Calculated properties

methyl-terminated amorphous SiO₂ with residual OH (2.8 Si-CH₃ and 1.4 OH per nm²), a model of SiOCH, reaction BuNH2 → C4H10N* + H* (by N-H scission, opening one of the surface's Si-O bonds; BuNH2 = butylamine), in-plane cell area 1.45 nm², pressure of the gas 10 Pa by transition-state theory on HSE06-D3(BJ)//r2SCAN+rVV10 (remark: r2SCAN+rVV10 missed its lab check on sticking probabilities; a lower path may exist; one patch of a glass that a learned potential made; the slab may have a lower form; with estimated vibrations) => log10 of the rate constant of the reaction from the adsorbed state in s⁻¹ (250 °C) -3.5